crystal  symmetry  system  method  remark  result
bilayer of α-In2Se3-type Al2Te3 (fourfold side up) on α-In2Se3-type Al2Te3 (fourfold side down) in AbBcA BcAaB stacking  -  registry given bottom first, anions in caps  rev-vdW-DF2 with spin-orbit coupling  not checked against measurements  theoretical band-gap energy 0.68 eV
unsupported 6-cation-layer (111) slab cleaved from ferroelectric o-HfO2 (Pca21)  -  polar axis c, with 1 × (OH⁻ added on the positive face and H⁺ added on the negative face), doped with 1 Si for Hf per 45 Å² cell, dopants in the outermost cation layer at the polarization's positive face  r2SCAN+rVV10  not checked against measurements; sensitive to the arrangement of H; the k-mesh can miss a band edge  ionisation energy of the positively polarised face 6.57 eV; ionisation energy I of the surface with negative bound charge 6.30 eV; electron affinity χ of the positively poled surface 1.95 eV; Eea (negatively polarised face) 1.68 eV; theoretical band-gap energy (counting any surface states) 4.62 eV
hexagonal lanthanum oxide  No. 164  lanthanum vacancy paired with hafnium on the lanthanum site, ground-state configuration in each charge state  r2SCAN meta-GGA  not checked against measurements  relaxation volume in charge state -2 with the Fermi level at the valence band maximum 3.9 Å³; relaxation volume ΔV_rel of the -2 charge state, Fermi energy at the conduction band edge 3.3 Å³; strain derivative of the defect formation energy, dE_f/dε, for biaxial tension in the (001) plane, q = -2, EF at the VBM -31 meV/%; lowest slope of formation energy vs. tensile strain among defect orientations, uniaxial stress along [100], charge -2, Fermi level at the valence band maximum -18 meV/%; upper limit over orientations of the formation energy vs. tensile strain slope, uniaxial stress along [100], charge -2, Fermi energy at the valence band edge 15 meV/%
alpha-alumina  No. 167  nickel interstitial, overall spin moment 1 μB when the defect charge is +1, 0 μB when it is 0  HISS  one vibration describes it poorly; such values missed their lab check  Huang–Rhys S of the final charge state +1 after a vertical transition at the geometry of charge state 0 80; effective vibrational quantum ħΩ at charge +1 along the generalized coordinate Q between charge states +1 and 0 27 meV; Huang–Rhys S of the final charge state 0 after a vertical transition at the geometry of charge state +1 62; effective vibrational quantum ħΩ at charge 0 along the generalized coordinate Q between charge states +1 and 0 30 meV; PL FWHM (0 K, hole capture, initial charge 0) 0.59 eV
aqueous-phase ligand exchange between [Zr(OH)4(H2O)2] and C7H6O3 yielding [Zr(C7H5O3)(OH)3(H2O)2] + H2O  -  ligand, in any protonation state: salicylate  ωB97M-V/SMD//B3LYP-D4 with no outer waters  not checked against measurements, and ωB97M-V/SMD's mean absolute error on binding constants is 9.3 log units  log10 equilibrium constant (25 °C) 6.2; standard reaction Gibbs energy at 25 °C -35.2 kJ/mol
aqueous acid–base equilibrium [ScF3(H2O)3] ⇌ H⁺ + [ScF3(OH)(H2O)2]⁻  -  -  ωB97M-V/SMD//B3LYP-D4 with no outer waters and a literature proton hydration energy  this method missed its lab check; the method's mean absolute error on like measurements is 4.1 log units  pK_a at 25 °C 8.7; standard reaction Gibbs energy at 25 °C 49.9 kJ/mol
CO* on C-precovered Rh(211), 5.6 C nm⁻²  -  1.07 nm² of surface per periodic cell  rev-vdW-DF2  the surface itself rearranges; the layer has a lower arrangement that the search missed  shortest C–Rh bond length between adsorbate and surface 2.00 Å; d(C–O) in the adsorbate 1.17 Å
H/Si0.5Ge0.5(100)-(2×1) with two H per dimer, one on each atom  -  B atom (bonded to 4 H, and to Si of the surface) of intact adsorbed BH3, at a coverage of 0.82/nm²  r2SCAN on r2SCAN+rVV10 geometries  one random arrangement of the alloy  B Bader charge (ground state) 1.70 e; Bader atomic charge q(B) in the core-hole final state, hole charge counted -0.16 e; number of electrons gained by the adsorbate on core-hole formation from Bader analysis, which overestimates the charge transfer 0.29
oxygen atom transfer from the adsorbed CH(O)CHCHCHCH ring to the Ir(100) surface to leave adsorbed Cp  -  -  RPBE//rev-vdW-DF2  -  activation barrier relative to the adsorbed reactant 0.65 eV
missing Al atom near the interface of an Al2O3 film on Al0.25Ga0.75N(0001)  -  6.0 Å into the Al0.25Ga0.75N from interface 1 (Ga-face (0001) Al0.25Ga0.75N against Al2O3), site bonded to 4 N  HSE06 hybrid DFT  one site in one model; a metastable level; the defect moves or rebonds away from this site; this method missed its lab check  +3/+2 CTL relative to the Al0.25Ga0.75N VBM 1.13 eV; conduction band minimum of Al0.25Ga0.75N minus the (+3/+2) charge transition level 2.59 eV; (+3/+2) charge transition level above the VBM of amorphous Al2O3 1.33 eV; depth of the (+3/+2) defect level below the conduction band edge of amorphous Al2O3 4.11 eV
the gas-phase ligand exchange PtH(CH3)2Cp + BH3 → PtH2(CH3)Cp + BH2CH3  -  -  transition-state theory with Eckart tunneling on PW6B95-D3(BJ)//ωB97X-D3(BJ)  not checked against measurements; a lower saddle may exist  log10 of the high-pressure-limit rate constant (cm³ molecule⁻¹ s⁻¹) at 100 °C -22.4; log10 of the high-pressure-limit rate constant (cm³ molecule⁻¹ s⁻¹) at 200 °C -20.6; log10 of the high-pressure-limit rate constant (cm³ molecule⁻¹ s⁻¹) at 300 °C -19.4; log10 of the high-pressure-limit rate constant (cm³ molecule⁻¹ s⁻¹) at 400 °C -18.5
amorphous InGaZnO4 of low density (5.53 g/cm³)  -  O atom (of a hydroxyl; neighbours Zn at 1.96 Å (which has 5 O), Zn at 2.11 Å (5 O), In at 2.26 Å (5 O); H at 0.974 Å; 0.97 Å from the defect) at interstitial H (charge +1; as a hydroxyl; nearest metals Zn at 2.3 Å, Zn at 2.4 Å, In at 2.5 Å, Ga at 2.7 Å and Ga at 3.4 Å)  r2SCAN with half a core hole  such values missed their lab check; a learned potential made the glass  O K-edge NEXAFS onset shift referenced to the same atom without the defect 2.48 eV; O K-edge absorption centroid shift relative to the same atom without the defect 1.41 eV